When Ni2Hf2Ti3O12 [Pc] is calculated with r2SCAN+U, the largest atomic moment is 1.69 μB, the magnetisation is 0.11 T and the lead of parallel spins over the best other order is -3 meV per magnetic atom.

We ran r²SCAN on VMn2 intermetallic [P-3m1] and found that its density is 6.38 g/cm³, its cohesive energy is 3.85 eV/atom and its states at Fermi level is 0.534 per eV per atom.

When the (001) K4MnGa3O8(OH)4 surface [P-4] (spin-unpolarized) is calculated with r²SCAN, the surface energy is 0.12 J/m2.

When PbAu2O5 (lead gold oxide) [P-1] is calculated with r2SCAN+rVV10, the density is 9.02 g/cm³, the energy above competing phases is 183 meV/atom and the cohesive energy is 3.50 eV/atom.

We ran r2SCAN+rVV10 on Au3F8 (gold fluoride) [P2_1/c] (remark: the magnetic order is undecided) and found that its net moment is 0.09 μB/atom.

We ran spin-polarised G₀W₀@r2SCAN (with r2SCAN+U's spin-orbit coupling added) on CaMnO3 [Pnma] (start: r²SCAN) and found that its band gap by G0W0 from r2SCAN with spin-orbit coupling is 2.25 eV, its splitting of the conduction edge between the spins by G0W0 from r2SCAN with spin-orbit coupling is 0.00 eV and its margin from the conduction edge up to the lowest empty d level by G0W0 from r2SCAN with spin-orbit coupling is 0.00 eV.

We ran r²SCAN on LaZnPO [P4/nmm] and found that its energy of formation is -2.09 eV/atom.

We ran r2SCAN+rVV10 on MgCr2ZrTe5 (magnesium chromium zirconium telluride) [C2/m] (remark: the magnetic order is undecided) and found that its net moment is 0.88 μB/atom.

When delafossite cuprous ferrite is calculated with r2SCAN+U+rVV10, the density is 5.54 g/cm³ and the energy above competing phases is 10 meV/atom. Experimentally, it has a density of 5.52 g/cm³ (delafossite, synthetic).

When Cu2TiO5 (copper titanium oxide) [C2] is calculated with r²SCAN (remark: the magnetic order is undecided), the largest atomic moment is 0.52 μB, the magnetisation is 0.09 T and the lead of parallel spins over the best other order is -4 meV per magnetic atom.

When antimony selenide [P-1] (spin-unpolarized) is calculated with r2SCAN+rVV10, the energy of formation is -0.23 eV/atom. In the lab, Sb2Se3 (Pnma) shows a formation enthalpy of -30.5 kcal/mol, or -0.265 eV/atom (298 K, high-temperature calorimetry).

When BiInWSe5 (bismuth indium tungsten selenide) [Pca2_1] is calculated with r2SCAN+rVV10 (remark: the magnetic order is undecided), the largest atomic moment is 1.41 μB, the magnetisation is 0.11 T, the size of the spin polarisation at Fermi level is 97 % and the lead of parallel spins over the best other order is 0.0 meV per magnetic atom.